r2SCAN predicts that B8CdTa3 (P6/mmm) has a near-Fermi-level density of states (DOS, window half-width ≈ 0.4 eV) of 0.252 states/eV per atom.